First-principles data

loss of H⁺ and H₂O from the neutral complex [Ti(C₃H₃O₄)₂(OH)₂(H₂O)] to form [Ti(C₃H₂O₄)₂(OH)(H₂O)]⁻ in water, ligand, in any protonation state: malonate
functional: ωB97M-V/C-PCM//B3LYP-D4 with no outer waters and a literature proton hydration energy
remark: the same calculation in ωB97M-V/SMD missed its lab check
−log Ka at 25 °C: -5.4

Ta4N5 in I4/m, Fe migration by the interstitial mechanism
functional: RPBE on r2SCAN geometries
remark: not checked against measurements; a lower path may be missing
Em (3D): 4.25 eV
solution energy at the highest saddle point, relative to bulk Fe: 6.46 eV

alpha-quartz SiO2 in P3221, C on Si's site next to a vacancy of O, net spin 0 μB at charge -2 and 1 μB at charge -3, in a metastable form at charge -2
functional: DD-r2SCAN
remark: it has rearranged away from the named sites; an unsure charge correction; such values missed their lab check
vertical photoionization energy for electron emission from charge state -3: 4.10 eV
vertical emission energy for recombination of a valence band hole with the defect in charge state -3: 6.48 eV

bare Si(111)-(2×2) with adatoms and rest atoms, etch step PF3(g) → F (on 1 Si) + PF2 (on 1 Si), with the surface's Si-Si and Si-Si parted, and Si-Si formed (PF3 breaking its P-F bond), 1.54 nm² surface cell
functional: HSE06-D3(BJ)//r2SCAN+rVV10
remark: not checked against measurements; a lower path may exist
intrinsic activation energy (relative to the adsorbed reactant): 1.01 eV
ETS − E_separated reactants: 0.59 eV
reverse barrier: 2.50 eV
effective activation energy Ea,eff (largest uphill climb from any state to a later one): 1.01 eV

Ru in P63/mmc, ordered alloy with Ti on 1 of 16 Ru sites, neutral Ru15Ti cell of symmetry P-6m2, in tension along [0001], other stresses relaxed
functional: r2SCAN
remark: run without spin, though a magnetic state lies lower at the highest stress
Cauchy stress at 15% tensile strain: 35.5 GPa

clean NiSi(010) surface (indexed in Pnma with b as the shortest axis), C atom (bonded to H and 2 C, and to Ni of the surface) of intact adsorbed pyrrole, θ = 0.89 nm⁻²
functional: r2SCAN ΔSCF on r2SCAN+rVV10 geometries
remark: not checked against measurements; the thin slab distorts; the surface is metastable, as it has a lower form
core-level C 1s binding-energy shift (relative to C bonded to H and 2 C in gaseous pyrrole, after adding the adsorbate-free surface's work function): -0.57 eV
initial-state part of the C 1s shift (relative to C bonded to H and 2 C in gaseous pyrrole, after adding the adsorbate-free surface's work function): 2.55 eV
final-state (screening) part of the C 1s shift (relative to C bonded to H and 2 C in gaseous pyrrole, after adding the adsorbate-free surface's work function): -3.12 eV

Mo (molybdenum) in Im3̄m, ordered alloy with Y substituting for 1 of 16 Mo atoms, neutral Mo₁₅Y supercell, space group Pm-3m, uniaxial tension along [100], transverse stresses relaxed
functional: r2SCAN
E_strain at tensile strain ε = 1%: 1.8 meV/atom
E_strain at tensile strain ε = 2.5%: 10.8 meV/atom
E_strain at tensile strain ε = 5%: 40.5 meV/atom
E_strain at tensile strain ε = 7.5%: 84.8 meV/atom
E_strain at tensile strain ε = 10%: 139.6 meV/atom
E_strain at tensile strain ε = 12.5%: 199.5 meV/atom

surface reaction RuCl₄* + H* ⟶ RuCl₃* + HCl* on the Al/Ru-terminated RuAl(110) slab
functional: RPBE//rev-vdW-DF2
remark: this method puts whole depositions too far uphill
ΔrE for separately adsorbed species: 1.90 eV

reaction Al(EtCp)I2* → AlI2* + (EtCp)* on Al/Ir-terminated IrAl(110)
functional: harmonic transition-state theory on RPBE//rev-vdW-DF2
remark: further bonds break past the saddle
log10(k_rev/s⁻¹) at 300 °C, per site at unit coverages: 5.8
log10 of the fraction of gas-phase collisions with the surface that lead to reaction at 300 °C: -0.1

ZrSiO4 in I41/amd, N on O's site next to P on Si's site, charge +1, spin 1/2, about Cs symmetry, nucleus: N with 1 P at 1.63 Å and 2 Zr at 2.26 to 2.33 Å, part of the defect and with the most spin
functional: HSE06
¹⁴N isotropic hyperfine coupling constant: 24.7 MHz
dipolar hyperfine coupling T of ¹⁴N (A∥ = A_iso + 2T): 38.6 MHz
¹⁴N nuclear quadrupole coupling constant: 5.41 MHz
quadrupole asymmetry parameter: 0.71
∫(ρ↑ − ρ↓) dV over the atom's Voronoi cell: 0.842 electrons
Ns↑ − Ns↓ in the atom's PAW sphere: 0.019 electrons

the reaction Al(CH3CH(CH2)CH3)F* → AlF* + CH3CH(CH2)CH3* on Al-terminated Ni2Al3(10-11)
functional: rev-vdW-DF2
remark: this method missed its lab check
reaction barrier measured from the adsorbed reactant: 0.70 eV

beta-gallium sesquioxide in C2/m, gold substitutional on gallium, 6-fold O-coordinated Ga site, mean distance 2.00 Å, total magnetic moment 1 μB for q = +1 and 0 μB for q = 0
functional: HSE06
remark: such values missed their lab check
E_rel (q = +1, from the q = 0 geometry): 1.10 eV
SHR in charge state +1, from the geometry of charge state 0: 25
effective phonon energy ħΩ in charge state +1, along the +1/0 configuration coordinate: 38 meV
E_rel (q = 0, from the q = +1 geometry): 1.22 eV
SHR in charge state 0, from the geometry of charge state +1: 31
effective phonon energy ħΩ in charge state 0, along the +1/0 configuration coordinate: 34 meV

amorphous AlF3, ligand transfer F* + BCl3 → Cl* + BFCl2, which hands Cl to a top Al atom (originally bonded to 5 F), 1.39 nm² cell
functional: transition-state theory on HSE06-D3(BJ)//r2SCAN+rVV10
remark: r2SCAN+rVV10 missed its lab check on barriers; one site of one small amorphous model; the barrier may be largely the molecule's release from another site
log10 of the reaction rate per free site (s⁻¹) from the gas at 1 Torr and 150 °C: 1.5
log10 of the reaction rate per free site (s⁻¹) from the gas at 1 Torr and 250 °C: 1.4
log10 of the reaction rate per free site (s⁻¹) from the gas at 1 Torr and 350 °C: 1.4
log10 of the rate constant (s⁻¹) from the adsorbed state at 150 °C: 5.2
log10 of the rate constant (s⁻¹) from the adsorbed state at 250 °C: 6.5
log10 of the rate constant (s⁻¹) from the adsorbed state at 350 °C: 7.4

Pca2₁ HfO₂ with 12.5% La on cation sites and compensating vacancies on 3.12% of O sites, dopants filling adjacent cation planes perpendicular to the b axis in turn, mechanically free Hf₂₈La₄O₆₂ cell, single-domain switching by way of Pbcm, oxygen traversing the cation layers
functional: r2SCAN+rVV10
remark: not checked against measurements; includes an atom's hop to another site
polarization switching barrier: 134.1 meV per formula unit
E_reversed − E_initial (dopants fixed in place): 11.9 meV per formula unit
spontaneous polarization Ps (half the switched charge along c): 65.0 μC/cm2

excess oxygen atom in a-VN, begun with parallel moments, in one cell, at the most stable site, with nearby atoms V 1.92, V 1.95, V 2.00, V 2.08 Å away, without zero-point energy
functional: PBEsol
remark: not checked against measurements; the glass itself settled at a site, which makes this unsure; a learned potential made the glass
dissolution energy per atom from gaseous triplet O₂ at the most stable site: -2.98 eV

h-boron nitride in P6₃/mmc, nitrogen antisite on the boron site, total spin moment of 0 μB in the +2 charge state and 1 μB in the +1 charge state
functional: r2SCAN
remark: one charge would lose its carrier to a band; such values missed their lab check
photoluminescence linewidth at 0 K for recombination of a conduction-band electron with the defect in charge state +2: 0.58 eV